Simulation summary

P_S adjacent to V_S in the same S plane, free-standing 2H-MoS2 single layer
functional: HSE06
remark: such sites, shapes and spins missed their lab check
nearest-neighbor P–Mo distance in charge state -1: 2.40 Å
Bader charge on P (q = -1): -0.46 e
net spin magnetic moment (q = -2): 1 Bohr magnetons
nearest-neighbor P–Mo distance in charge state -2: 2.42 Å
Bader charge on P (q = -2): -0.49 e